First-principles data

## model 4 of the SiO$_2$/Si(001) interface, Si atom (bonded to 4 O at 1.60 to 1.63 Å; 7.9 Å into the amorphous SiO2 from the interface) in a stack
HSE06 ΔSCF results
remark: atoms' shifts narrowly missed their lab check; one small model of the interface; the frozen core made Si's shifts 12% too large in test molecules; includes this model's interface dipole
Si 2p CLS vs. mean BE inside the Si: 4.10 eV